Simulation summary

Crystal  Symmetry  Theory  Result
Sc3Ru3Ge2As  P-62m  DFT-r2SCAN  plasma energy ħω_p 4.02 eV; vF,rms 5.00 ×10⁵ m/s; ρλ 15.4 ×10⁻¹⁶ Ω m²; minimum plasma frequency 1.14 eV; maximum plasma energy ħω_p 6.77 eV; resistivity scaling figure of merit ρλ for the best axis 5.41 ×10⁻¹⁶ Ω m²
Ti10PtSb5 (titanium platinum antimonide)  I422  DFT-r2SCAN  plasma energy ħω_p 1.85 eV; vF,rms 1.97 ×10⁵ m/s; ρλ 30.9 ×10⁻¹⁶ Ω m²; minimum plasma frequency 1.29 eV; maximum plasma energy ħω_p 2.63 eV; resistivity scaling figure of merit ρλ for the best axis 16.5 ×10⁻¹⁶ Ω m²
Mn2As  Pm  DFT-r2SCAN  plasma energy ħω_p 1.60 eV; vF,rms 1.72 ×10⁵ m/s; ρλ 36.0 ×10⁻¹⁶ Ω m²; minimum plasma frequency 1.04 eV; maximum plasma energy ħω_p 2.09 eV; resistivity scaling figure of merit ρλ for the best axis 21.8 ×10⁻¹⁶ Ω m²
SnAsSe4  C2/m  r²SCAN+rVV10  plasma energy ħω_p 2.63 eV; vF,rms 4.07 ×10⁵ m/s; ρλ 30.9 ×10⁻¹⁶ Ω m²; minimum plasma frequency 1.40 eV; maximum plasma energy ħω_p 3.56 eV; resistivity scaling figure of merit ρλ for the best axis 18.7 ×10⁻¹⁶ Ω m²
Ti2Au6Zn  C2/m  DFT-r2SCAN  plasma energy ħω_p 3.18 eV; vF,rms 3.96 ×10⁵ m/s; ρλ 22.2 ×10⁻¹⁶ Ω m²; minimum plasma frequency 2.75 eV; maximum plasma energy ħω_p 3.87 eV; resistivity scaling figure of merit ρλ for the best axis 16.6 ×10⁻¹⁶ Ω m²
Ba2Ni3Ga5  Ibam  DFT-r2SCAN  plasma energy ħω_p 2.87 eV; vF,rms 3.41 ×10⁵ m/s; ρλ 22.3 ×10⁻¹⁶ Ω m²; minimum plasma frequency 2.02 eV; maximum plasma energy ħω_p 3.56 eV; resistivity scaling figure of merit ρλ for the best axis 14.6 ×10⁻¹⁶ Ω m²
intermetallic BaYPd4In2  P-6m2  DFT-r2SCAN  plasma energy ħω_p 4.74 eV; vF,rms 6.48 ×10⁵ m/s; ρλ 14.9 ×10⁻¹⁶ Ω m²; minimum plasma frequency 2.66 eV; maximum plasma energy ħω_p 5.49 eV; resistivity scaling figure of merit ρλ for the best axis 11.3 ×10⁻¹⁶ Ω m²
V6IrGe (vanadium iridium germanide)  Pm-3  DFT-r2SCAN  plasma energy ħω_p 2.97 eV; vF,rms 2.10 ×10⁵ m/s; ρλ 13.1 ×10⁻¹⁶ Ω m²